DFT results

Compound & Symmetry & Case & Method & Remark & Result \\
\hline
bixbyite In2O3 & - & Mg_In-F_O complex, charge +1, spin 1/2, on the In site with 6 O at a mean 2.18 Å, about C1 symmetry, nucleus: In with 6 O at 2.14 to 2.19 Å, 2.19 Å from the atom with the most spin & DD-PBE0 on HSE06 geometries & - & ¹¹⁵In nuclear quadrupole coupling constant -94.0 MHz; N↑ − N↓ in the atom's Voronoi cell -0.009 electrons \\
ZnGaInO4 & P2/m & N_i, Ga and Zn ordered in rows, charge +2, spin 1/2, about Cs symmetry, nucleus: In with 6 O at 2.10 to 2.39 Å, 3.07 Å from the atom with the most spin, mean of 2 alike & r2SCAN on HSE06 geometries & the sign means little, as η is near 1 & ¹¹⁵In nuclear quadrupole coupling constant 186 MHz \\